Computed values

monoclinic As2Se2S in C2/m was studied in r2SCAN and r2SCAN+rVV10, where its electronic permittivity equals 13.9, its ionic permittivity equals 30.1, its refractive index equals 3.73, its birefringence equals 1.382, its reflectance below the gap equals 0.333 and its electronic polarisability equals 23.0 Å³ per formula unit. In the lab, As2Se2S (amorphous) shows a refractive index of 2.7 (at 1550 nm).

monoclinic CdZn2O3 in Cc was studied in DFT-HSE06, where its electronic permittivity equals 4.15, its refractive index equals 2.04, its birefringence equals 0.013, its reflectance below the gap equals 0.116 and its electronic polarisability equals 9.61 Å³ per formula unit.

Within DFT-r2SCAN, tetragonal Hf3Ni4Bi2Sb2 in I-42m is found to have an electronic permittivity of 18.7, an ionic permittivity of 3.69, a refractive index of 4.32, a birefringence of 0.000, a reflectance below the gap of 0.390 and an electronic polarisability of 46.0 Å³ per formula unit.

orthorhombic BiGaSe3 in Ama2 was studied in DFT-HSE06, where its electronic permittivity equals 8.15, its refractive index equals 2.85, its birefringence equals 0.505, its reflectance below the gap equals 0.231 and its electronic polarisability equals 24.3 Å³ per formula unit.

triclinic BaSiTe3 in P-1 was studied in DFT-HSE06, where its electronic permittivity equals 7.28, its refractive index equals 2.70, its birefringence equals 0.312, its reflectance below the gap equals 0.211 and its electronic polarisability equals 28.8 Å³ per formula unit.

orthorhombic AlVF5 in Immm was studied in DFT-HSE06, where its electronic permittivity equals 2.07, its refractive index equals 1.44, its birefringence equals 0.003, its reflectance below the gap equals 0.033 and its electronic polarisability equals 5.26 Å³ per formula unit.

Within DFT-HSE06, wurtz-stannite AgCd2GaSe4 in Pmn21 is found to have an electronic permittivity of 6.34, a refractive index of 2.52, a birefringence of 0.025, a reflectance below the gap of 0.186 and an electronic polarisability of 32.3 Å³ per formula unit.

monoclinic LiSn(NH2)3 in P21/c was studied in r2SCAN and r2SCAN+rVV10, where its electronic permittivity equals 3.32, its ionic permittivity equals 1.49, its refractive index equals 1.82, its birefringence equals 0.030, its reflectance below the gap equals 0.085 and its electronic polarisability equals 12.0 Å³ per formula unit.